CdK$_2$O$_2$ (211) (space group Pbcn, no. 60)
functional: r²SCAN
surface energy: 0.45 J/m^2